Formula & Symmetry & Functional & Result \\
\hline
B3CoV & Cmcm & r2SCAN meta-GGA & calculated energy gap 0.0 eV \\
O12W3Y2 & C2/c & r2SCAN+U & average volume per atom 13 Å³/atom \\